rhombohedral cesium manganese chromium bromide CsMnCrBr₆ in #146, transition: Curie by r²SCAN+U+rVV10 fit to orders, mean field -> mean-field TC from exchange constants fitted to the energies of magnetic configurations 325 K
monoclinic Cr₂SeS₂ in #15, transition: Curie by r²SCAN fit to orders, mean field -> mean-field TC from exchange constants fitted to the energies of magnetic configurations 347 K